Within r²SCAN + T-matrix, Hf at the C position in 4H-CSi [P63mc] (4H phase, off-center Hf_C(h) in the +2 charge state, akin to a vacancy-interstitial complex) (remark: not checked against measurements; the defect's scattering is probably a little low; a charged defect's resonance can depend on the cell's size) is found to have a lowest resonant phonon-scattering frequency (sharp or broad, from the scattering phase shifts) of 3.4 THz.